Compound; Space group; Method; Result
ZnAl4As4Se; R3m; r2SCAN; "refractive indices for light polarised (across c) 2.801; refractive indices for light polarised (along c) 2.817"
ordered Mg0.6Hg0.4Se; I-4m2; r2SCAN; "refractive indices for light polarised (across c) 2.568; refractive indices for light polarised (along c) 2.396"
C2H6KN4O4P; Fdd2; r²SCAN and r²SCAN+rVV10; "refractive indices for light polarised (along a) 1.591; refractive indices for light polarised (along b) 1.665; refractive indices for light polarised (along c) 1.536"
Cu2CdSiS4; I-42m; r2SCAN; "refractive indices for light polarised (across c) 2.610; refractive indices for light polarised (along c) 2.606"